Formula, Theory, Density of states within about 0.2 eV of the Fermi level [states/eV per atom], Drude plasma energy (mean over directions) [eV], Drude plasma energy (in the basal plane) [eV], Drude plasma energy (along c) [eV], "Resistivity times mean free path, ρλ (mean over directions) [10⁻¹⁶ Ω m²]", "Resistivity times mean free path, ρλ (in the basal plane) [10⁻¹⁶ Ω m²]", measured
hcp silver, PBE, 0.285, 9.002, 9.022, 8.963, 8.621, 8.438, "Ag (Fm-3m): plasma energy = 9.1 eV (Drude model parameter), plasma energy = 9.2 eV (Drude plasma energy)"